HSE06 on r2SCAN geometries predicts that a Zn atom (bonded to 4 O; 3.56 Å from the defect) at interstitial H (charge +1; as a hydroxyl; nearest metals Zn at 2.2 Å, Ga at 2.5 Å, In at 2.7 Å, In at 2.7 Å and In at 2.7 Å) in amorphous In-Ga-Zn-O (In:Ga:Zn = 5:1:3) (remark: such values missed their lab check; a learned potential made the glass; the structure isn't a minimum in HSE06) has a C_Q (e²qQ/h) of ⁶⁷Zn of 17.7 MHz.
optB88-vdW//rev-vdW-DF2 predicts that CH3C(C)NCHCHN/NiAl(110) with mixed Al/Ni termination (remark: the same calculation in rev-vdW-DF2 missed its lab check) has a formation energy w.r.t. CH4(g) + NH3(g) + H2(g) of 6.03 eV.